Simulation summary

iron sulfarsenide (space group P2_1/c), (001)-oriented surface, film thickness 10.5 Å by DFT-PBEsol (remark: doubtful) -> work function 4.87 eV
gallium(III) arsenide (space group P-3m1), Ga-site Sn (Sn_{Ga}), substitution level 1/18 by DFT (LDA) -> electronic DOS in a window of about ±0.4 eV centered on the Fermi energy 0.481 states/eV per atom
Ni (space group Fm-3m), (110) surface, 9.8 Å film by DFT-PBEsol -> specific surface energy 2.72 J/m² [expt.: Ni (Fm-3m): mean surface energy 1.9 J/m² (at high temperature, weighted wire creep)]
ordered BiBr2.5Cl0.5, two-dimensional structure by LAK (remark: doubtful: the cell and its end members may not have kept one structure) -> mixing energy relative to isostructural BiBr3 and BiCl3 sheets 0.218 meV/atom
Ge (space group R-3m), under +1.6% of biaxial strain in the (111) plane by DFT-PBE -> unit cell dimension a 4.141 Å, cell length c 9.928 Å
Li1 Pt2 (space group Fd-3m), Li-site Cd (Cd_{Li}), substitution level 1/8 by DFT-PBE -> electronic DOS in a window of about ±0.4 eV centered on the Fermi energy 0.391 states/eV per atom
C5 Ge3 Si4 Sn4 (space group Pm) by r²SCAN+D3(BJ) -> electronic DOS in a window of about ±0.4 eV centered on the Fermi energy 0.119 states/eV per atom
ordered Hf0.5Ti0.5N (space group P4/nmm), N-site C (C_{N}) (next to 5 Hf and 1 Ti), 12.5% C doping by DFT-r2SCAN -> electronic DOS in a window of about ±0.4 eV centered on the Fermi energy 0.355 states/eV per atom
ordered Mg0.75Zn0.25O (space group P3m1) by HSE06@PBE -> theoretical energy gap 3.83 eV
ordered In0.5Al0.5P (space group P-4m2), (100)-oriented surface, film thickness 10.0 Å by DFT (LDA) -> CBM depth below vacuum 4.57 eV
Ga2 In1 N3 (space group Imm2), (010)-oriented surface, film thickness 15.0 Å by HSE06@PBE -> theoretical minimum vertical band gap 1.673 eV
Bi1 Sb1 Se1 Te2 (space group R3m), two-dimensional structure, 1L nanosheet by DFT-HSE06 -> theoretical energy gap 1.22 eV
CoNiSi4 (space group R-3m), Cu substituting for Ni, 1 in 4 by DFT-PBE (remark: doubtful: it includes the strain energy of another functional's geometry) -> substitution energy 1.75 eV
AgNiAl (space group I4mm), (110) surface, 8.5 Å film by DFT-PBE -> electronic DOS in a window of about ±0.2 eV centered on the Fermi energy 0.455 states/eV per atom
PbF2 (space group Fm-3m), (111) surface, 6.8 Å film by DFT-PBEsol -> nearest-neighbor distance averaged over all atoms 2.410 Å, geometric slab thickness excluding atomic radii 4.623 Å, minimum interatomic distance 2.370 Å
Fe3 Ni1 P2 (space group Pmn2_1) by DFT-PBEsol -> theoretical energy gap 0.00 eV